formula, symmetry, method, "electrons per atom (filled shells, Sc 3d)", "band centre from the Fermi level (filled shells, Sc 3d) [eV]", "electrons per atom (filled shells, Se 4p)", "band centre from the Fermi level (filled shells, Se 4p) [eV]", "electrons per atom (filled shells, O 2p)", "band centre from the Fermi level (filled shells, O 2p) [eV]"
monoclinic ScSe3O9, Cc, r²SCAN, 1.1, -3.87, 1.8, -5.57, 4.8, -3.01